Simulation summary

amorphous Ga-Zn oxide (Ga:Zn = 1:5), hydroxyl's O at an O vacancy holding two H (charge +2)
functional: r²SCAN
remark: such values missed their lab check; a learned potential made the glass; some sites include a lasting rearrangement of the glass
unsigned ¹⁷O QCC (C_Q), avg. of 7 sites: 6.11 MHz
smallest absolute ¹⁷O quadrupole coupling constant C_Q among 7 sites: 5.01 MHz
largest absolute ¹⁷O quadrupole coupling constant C_Q among 7 sites: 6.92 MHz
1σ scatter of absolute ¹⁷O C_Q values over 7 sites: 0.67 MHz

bare Ge(100), with buckled dimers (p(2×2)), reaction InMe2* → InMe* + Me* (further dissociation; following InMe3 → InMe2* + Me*; the grafted In is bonded to two Ge of the surface), 1.28 nm² cell
functional: RPBE//r2SCAN+rVV10
remark: not checked against measurements
reaction energy ΔE: -0.63 eV
ΔE to the best-site product found: -0.83 eV

C diffusion along the coincidence interface of Rh(111) with N-terminated wurtzite AlN(000-1), near-coincidence 4:3 cell, rotated through 30°, AlN layer under -0.1% and -0.1% in-plane strain
functional: r²SCAN
remark: this method missed its lab check; an idealized interface
segregation energy relative to the most stable site in bulk Rh (negative = favourable): -0.43 eV

gaseous CoH(PF3)4, 10 Pa partial pressure, N2 buffer gas at 100 Pa
functional: unimolecular rate theory on ωB97M-V//PBE0-D3(BJ)
remark: this method missed its lab check on main-group rates
common logarithm of the upper bound to the total one-step unimolecular thermal decomposition rate in s⁻¹ at 200 °C: -0.3

t-HfO2, Co_Hf
functional: HSE
remark: this method missed its lab check on levels
no-phonon line energy for electron trapping by the defect in charge state -1: 4.24 eV
structural relaxation energy after a defect of charge -1 captures an electron: 1.25 eV
average phonon energy for electron capture in charge state -1: 64 meV
lower bound to the Huang-Rhys S factor for electron capture at a centre in charge state -1: 19.5
classical CC-diagram barrier to nonradiative electron trapping by a defect of charge -1: 1.79 eV
E_em (radiative e⁻ capture, initial charge -1): 2.99 eV

cubic Si [Fd-3m, cubic], rhenium replacing silicon at the Shockley partial of 90° character, Burgers vector 1/6⟨112⟩, line along ⟨110⟩, glide plane (111), core structure: glide set, with the single-period reconstruction, one defect per 15.4 Å of line
functional: r²SCAN
remark: this method missed its lab check
E_b to the dislocation (E_b > 0 attractive), E_F − E_VBM = 0.08 eV: 1.24 eV
E_b to the dislocation (E_b > 0 attractive), E_F − E_VBM = 0.59 eV: 1.09 eV

gaseous SiH2FI, name: fluoroiodosilane
functional: binary-encounter-Bethe (BEB) theory on G0W0 levels//ωB97X-D3(BJ)
remark: not checked against measurements
electron-impact ionisation rate coefficient for Maxwellian electrons at kT = 2 eV: 3.1e-16 m³/s
electron-impact ionisation rate coefficient for Maxwellian electrons at kT = 3 eV: 2.5e-15 m³/s
electron-impact ionisation rate coefficient for Maxwellian electrons at kT = 5 eV: 1.6e-14 m³/s
electron-impact ionisation rate coefficient for Maxwellian electrons at kT = 10 eV: 7.5e-14 m³/s

reaction Ru(PhEt)(chd)* → Ru(PhEt)* + chd* on Ru(10-11), PhEt: ethylbenzene, chd: 1,3-cyclohexadiene
functional: rev-vdW-DF2
remark: this method puts whole depositions too far uphill; an adsorbed state has a lower form, perhaps behind a barrier
energy of reaction with all species adsorbed separately: -2.94 eV

pristine anatase TiO2(101), Si atom (in Cl3Si; bonded to 3 Cl, and to O of the surface) of reacted SiCl4 (split into Cl3Si (on O and Ti) and Cl (on Ti)), 0.86 nm⁻² coverage
functional: HSE06 ΔSCF on r2SCAN+rVV10 geometries
remark: not checked against measurements; other products may be lower
Si 2p3/2 binding energy shift relative to Si bonded to 4 Cl in gas-phase SiCl4: -1.30 eV

Nb_3 cluster on α-cristobalite SiO2(101) with 4.9 single silanols per nm², most stable structure located, not reacted with the substrate
functional: rev-vdW-DF2
remark: the same calculation in r2SCAN+rVV10 missed its lab check; may include a change of the surface itself; rests on an intact structure that is metastable against reacting with the surface; the program warned about an electronic state
E_b/n relative to isolated gas-phase atoms (positive = bound): 3.89 eV

an extra Pt atom in amorphous W2C, relaxed from the largest voids, mean over sites
functional: RPBE on r2SCAN geometries
remark: the same calculation in r2SCAN missed its lab check; a learned potential made the glass; single hops understate the barrier to diffusion
smallest single-jump activation barrier: 2.36 eV

tetragonal (P42/nmc) ZrO2 with Tb on 6.25% of the cation sites and compensating vacancies on 1.56% of the O sites, stress-free, one quasi-random Zr30Tb2O63 cell
functional: HSE06 on r2SCAN+rVV10 geometries
remark: not checked against measurements; 4f levels left out
HOMO offset relative to the polar orthorhombic Pca2_1 phase, with levels aligned at the anions: -0.14 eV
conduction-band offset relative to the polar Pca21 phase (anion-aligned): 0.48 eV